HSE06@PBE gives rock-salt CsF (Fm-3m) a calculated lowest direct bandgap of 7.687 eV.